formula & symmetry & method & result \\
\hline
SnMn3Ca3Ge2 & Cmme, No. 67 & r2SCAN+rVV10 & net moment 0.00 μB/atom \\
MnTl3Br5 & C2/m, No. 12 & HSE06 & band gap by HSE06 2.92 eV \\
HfNTe & P4/nmm, No. 129 & r2SCAN+rVV10 & volume 21.6 Å³/atom \\
Zr2Fe5MnF25 & Pmm2, No. 25 & r²SCAN & net moment 0.00 μB/atom \\